Simulation summary

PBE run on ordered ZnS0.5Se0.5 (P-4m2), -1.5% equibiaxial strain in (110) finished: static dielectric constant ε0 = 9.9
PBE run on ordered MgS0.5Se0.5 (P-4m2) finished: static dielectric constant ε0 = 7.0
PBEsol run on wurtzite AlP, pressure: 0.5 GPa finished: static dielectric constant ε0 = 10.6; vs experiment: AlP (zincblende, F-43m) at ambient pressure: static permittivity 9.8 (298 K)
PBE run on calcite CaCO3 (R-3c) finished: static dielectric constant ε0 = 8.5; vs experiment: static permittivity 8 (calcite)
PBE run on GaInN3Sc (P-3m1) (remark: doubtful) finished: static dielectric constant ε0 = 55.1
r²SCAN run on cubic F6Rb2Si (Fm-3m), uniaxial strain ∥ [001]: -0.5% finished: static dielectric constant ε0 = 4.7
PBE+D3(BJ) run on SnPt2S6 (P-31m), +2% biaxial strain in the (0001) plane, other dimensions held (remark: doubtful) finished: static dielectric constant ε0 = 14.6
PBEsol run on La2O7Si2 (P2_1/m), +1.5% biaxial strain in (001), no Poisson relaxation finished: static dielectric constant ε0 = 12.0
PBE+D3(BJ) run on MoSeTe (P-6m2), +1% equibiaxial strain in (0001) (remark: doubtful) finished: static dielectric constant ε0 = 18.0
PBEsol run on sulvanite-type Cu3NbS4 finished: static dielectric constant ε0 = 7.0
PBE run on zinc-blende GaN (F-43m), +2.25% uniaxial strain along [001] finished: static dielectric constant ε0 = 11.2; vs experiment: unstrained GaN (zincblende, F-43m): static permittivity 9.3
PBEsol run on cristobalite-type GeO2 (P4_12_12), uniaxial strain ∥ [110]: +1% finished: static dielectric constant ε0 = 5.7; vs experiment: unstrained GeO2 (phase not stated): static permittivity 7.44 (in the basal plane, 298 K, infrared)
PBEsol run on ordered AlSb0.75P0.25 (P-43m), uniaxial strain ∥ [111]: +2% (remark: doubtful) finished: static dielectric constant ε0 = 13.3
LDA run on zinc blende GaP finished: static dielectric constant ε0 = 12.5; vs experiment: static permittivity 11.1 (cubic)
PBE+D3(BJ) run on 2H-SSeW (P6_3mc) finished: static dielectric constant ε0 = 12.6
PBE run on Al2GaN3 (P3m1) finished: static dielectric constant ε0 = 9.3